First-principles data

1. ZnBeSiO₄ [R3]: fully quasi-harmonic phonons in HSE06 (with r²SCAN's k-mesh correction) mean linear thermal expansion at 300 K in the full quasi-harmonic approximation by HSE06 2.7 10⁻⁶/K
2. Al₂Ta₆O₁₁ [P3̄m1]: fully quasi-harmonic phonons in HSE06 (with r²SCAN's k-mesh correction) mean linear thermal expansion at 300 K in the full quasi-harmonic approximation by HSE06 3.9 10⁻⁶/K